Simulation summary

- orthorhombic HfTiPt$_3$Ni$_3$ (space group Fmmm), under 1.5 GPa pressure: PET-MAD-S 1.6 (machine-learned potential) average volume per atom 13.8 Å^3/atom
- tetragonal Mg$_4$S$_2$SeTe (space group P4/mmm): DFT (PBEsol) calculated energy band gap 1.40 eV
- trigonal Cu$_2$CoCrO$_4$ (space group P-3m1), ↑↑↓ spin order: AK13 largest on-site spin moment 2.946 μ_B
- tetragonal Pb$_2$HfO$_4$ (space group I4/mmm), under 12 GPa pressure: HSE06 hybrid DFT calculated energy band gap 2.70 eV
- orthorhombic Ga$_2$AlSb$_2$P (space group Imm2): DFT-LDA E$_f$ -0.23 eV per atom
- Mg6Rh2Pt (space group P-3m1), +1% biaxial strain in the (0001) plane: r2SCAN meta-GGA electronic DOS in a window of about ±0.2 eV centered on the Fermi energy 0.267 states/eV per atom, strain energy 1.991 meV atom⁻¹, mean biaxial stress (tension positive) 1.963 GPa
- monoclinic Ir$_7$Ni$_3$ (space group C2/m), ε$_{biax}$ = +1.5% in the (001) plane: DFT (PBEsol) (remark: doubtful) magnetization M 0.13 μB per atom
- V2Ir (space group I4/mmm): PET-OMat-S (machine-learned potential) average volume per atom 13.7 Å^3/atom
- monoclinic PdCoNiAuIn$_6$ (space group Pm), ε$_{biax}$ = +1.5% in the (001) plane: r2SCAN meta-GGA average volume per atom 19.6 Å^3/atom
- MoCo (space group Pm-3m): r2SCAN meta-GGA (remark: not the ground state) electronic DOS in a window of about ±0.2 eV centered on the Fermi energy 0.788 states/eV per atom, mean Fermi speed 5.110 10⁵ m/s, spin polarisation of the electronic states near the Fermi level 16.12 %, modulus of rigidity (Hill average) 48.05 GPa, single-crystal elastic constant C11 243.6 GPa, single-crystal elastic constant C12 235.0 GPa
- hexagonal Sc$_3$CoGa$_3$Ge$_2$ (space group P-62m), -0.75% uniaxial strain parallel to [1-100]: DFT (PBEsol) electronic DOS in a window of about ±0.2 eV centered on the Fermi energy 0.303 states/eV per atom, strain energy 0.468 meV atom⁻¹, uniaxial normal stress (compression negative) -1.250 GPa
- aluminum: DFT (PBEsol) B$_0$ 83 GPa [experiment: bulk modulus 72 GPa (approximate value)]
- monoclinic BaTa$_3$O$_8$ (space group C2/m): r2SCAN meta-GGA average volume per atom 17.5 Å^3/atom
- orthorhombic Fe$_2$PtNi$_5$ (space group Cmmm), ε$_{biax}$ = +1% in the (001) plane: DFT (PBEsol) electronic DOS in a window of about ±0.2 eV centered on the Fermi energy 0.794 states/eV per atom, spin polarisation of the electronic states near the Fermi level -59.70 %, largest on-site spin moment 2.915 μ_B, strain energy 1.737 meV atom⁻¹, mean biaxial stress (tension positive) 2.532 GPa
- rhombohedral PdInSn (space group R3m): DFT (PBEsol) electronic DOS in a window of about ±0.2 eV centered on the Fermi energy 0.422 states/eV per atom, mean Fermi speed 7.592 10⁵ m/s
- orthorhombic CH$_4$N$_2$Te (space group Pnma): GW (G₀W₀@HSE06) calculated direct band gap 5.142 eV
- orthorhombic CuCoVO$_4$ (space group Cmcm): r2SCAN meta-GGA magnetization M 0.00 μB per atom
- Pd2P (space group Cmc21): r2SCAN meta-GGA calculated energy band gap 0.00 eV
- tetragonal WRh$_2$ (space group I4/mmm): DFT (PBEsol) E$_f$ -0.17 eV per atom
- orthorhombic ScPd (space group Cmmm): OFR2 electronic DOS in a window of about ±0.4 eV centered on the Fermi energy 0.670 states/eV per atom
- triclinic Cu$_4$P$_3$Te$_4$ (space group P-1): PET-OMAD-S (machine-learned potential) lowest ω$_{opt}$(Γ) (< 0 if imaginary) 32.60 cm⁻¹
- tetragonal MoCo$_4$Al$_5$ (space group P4/mmm): AM05 (remark: doubtful: it includes the strain energy of another functional's geometry) E$_f$ -0.50 eV per atom
- tetragonal Pd$_5$Cu$_3$ (space group P4/mmm): r2SCAN meta-GGA electronic DOS in a window of about ±0.2 eV centered on the Fermi energy 0.946 states/eV per atom, modulus of rigidity (Hill average) 53.43 GPa, Hill-averaged Young's modulus 145.6 GPa, single-crystal elastic constant C11 254.3 GPa, single-crystal elastic constant C12 116.5 GPa, single-crystal elastic constant C13 162.7 GPa
- rhombohedral MnCrF$_6$ (space group R-3), with the lattice vectors of CdCrF$_6$: r2SCAN meta-GGA electronic DOS in a window of about ±0.2 eV centered on the Fermi energy 0.618 states/eV per atom, spin polarisation of the electronic states near the Fermi level 100 %, largest on-site spin moment 3.607 μ_B